First-principles data

* AuNiPd14 in Amm2: r²SCAN magnetic moment 0.4 μB/atom
* CoNiZn2 in P4/mmm: r²SCAN magnetic moment 0.4 μB/atom
* Br2Cl6Ir in C2/c: r2SCAN+rVV10 magnetic moment 0.0 μB/atom
* La3Ni2Pt7 in R-3m: r²SCAN magnetic moment 0.1 μB/atom
* CaCo3P2 in C2/m: r²SCAN magnetic moment 0.4 μB/atom
* Co6InSc12 in Im-3: r²SCAN magnetic moment 0.0 μB/atom
* FePt2Rh in I4/mmm: r²SCAN magnetic moment 1.3 μB/atom
* CoLa4Ru3Si4 in P-4m2: r²SCAN magnetic moment 0.0 μB/atom